Within r²SCAN, Sc2CrAgC in P4/mmm is found to have a free-carrier plasma energy without interband screening of 3.13 eV, a lowest bare plasma energy over all polarisations of 2.62 eV, a ħω of the lowest plasmon of 13.75 eV, a solar absorptivity of the opaque material of 51 %, a visible light transmittance of a 10 nm film of 33 % and a spectral extent of optical hyperbolicity of 0.00 eV.

(NH₄)₃Al₂(PO₄)₃ in C2/c, No. 15 was studied in r²SCAN, where its electron density-of-states effective mass equals 0.50 m_e, its conduction band effective density of states Nc at 300 K equals 8.9e+18 per cm³, its splitting between the lowest and second-lowest conduction bands equals 1.87 eV, its effective hole mass equals 13 m_e, its mdh* equals 14 m_e and its effective density of states in the valence band at 300 K equals 1.3e+21 per cm³.

Na₂MgTeS₄ in Imma, No. 74 was studied in r2SCAN shifted to the HSE06 gap, where its n (E ∥ a, λ = 589 nm) equals 3.81, its RI at 589 nm (along b) equals 3.14 and its c-axis refractive index at 589 nm equals 3.45.

NbTeO₅ in P1, No. 1 was studied in r²SCAN, where its electron density-of-states effective mass equals 2.0 m_e, its conduction band effective density of states Nc at 300 K equals 6.9e+19 per cm³, its splitting between the lowest and second-lowest conduction bands equals 0.57 eV, its effective hole mass equals 2.1 m_e, its mdh* equals 4.4 m_e and its effective density of states in the valence band at 300 K equals 2.3e+20 per cm³.